First-principles data

Ta2O5 (space group C2/m) by r2SCAN (remark: doubtful: a label or description may not fit the structure that was computed) -> mean electronic relative permittivity 3.536; vs measured: Ta2O5 (phase not stated): electronic permittivity 4.84 (refractive index squared)
indium scandium aluminum nitride (InScAl₃N₅) (space group No. 160) by AK13 -> mean electronic relative permittivity 5.044, long-wavelength refractive index (mean over directions) 2.246